First-principles data

When ordered S-for-As substitution (1 per 8 As sites) in GaAs in No. 216 (F4̄3m Ga₈As₇S cell, zero net charge, [111] tensile loading, transverse and shear stresses relaxed) is calculated with r2SCAN, the d(Ga–S) of the most stretched bond at tensile strain ε = 0% is 2.472 Å, the d(Ga–S) of the most stretched bond at tensile strain ε = 1% is 2.489 Å, the d(Ga–S) of the most stretched bond at tensile strain ε = 2.5% is 2.517 Å, the d(Ga–S) of the most stretched bond at tensile strain ε = 5% is 2.592 Å, the d(Ga–S) of the most stretched bond at tensile strain ε = 7.5% is 2.694 Å and the d(Ga–S) of the most stretched bond at tensile strain ε = 10% is 2.848 Å.

When Sb2 cluster adsorbed on monolayer WS₂ (lowest-energy isomer identified, without surface reaction) is calculated with HSE06+D3(BJ)//r²SCAN+rVV10 (remark: the same calculation in r2SCAN+rVV10 missed its lab check), the average adatom–adatom binding energy per atom of the cluster, isolated-adatom reference (positive = attractive) is 1.30 eV, the single-atom removal energy, referenced to an isolated adatom on the surface is 2.60 eV and the energy released per atom on forming the adsorbed cluster from free gas-phase atoms (positive if exothermic) is 1.75 eV.